polar orthorhombic HfO2 (Pca21), Si(Hf) defect, M_tot = 1 μ_B at q = -1, M_tot = 0 μ_B at q = -2; DD-r2SCAN (remark: such values missed their lab check); vertical photoionization energy (electron release from charge -2): 2.65 eV; vertical emission energy if radiative (hole capture at charge -2): 4.23 eV; vertical photoionization energy (hole release from charge -1): 6.84 eV
CH3-functionalized amorphous SiO2 (4.1 Si-CH3 per nm²), one impact of a neutral 5 eV H atom, normal incidence, aimed 0.1 Å from the highest Si atom, on a line passing 1.28 Å from H 1.7 Å above the top and 1.40 Å from C 0.8 Å above the top, slab at 0 K, depth measured below the host's highest atom, negative above it; r2SCAN molecular dynamics (remark: one trajectory, not a mean; a learned potential made the glass); gain in potential energy (at 13.6 fs): 3.99 eV; gain in potential energy (at 14.1 fs): 3.64 eV; gain in potential energy (at 16.9 fs): 0.84 eV; gain in potential energy (at 19.2 fs): 0.30 eV; gain in potential energy (at 21.4 fs): 0.24 eV; gain in potential energy (at 62.2 fs): 0.24 eV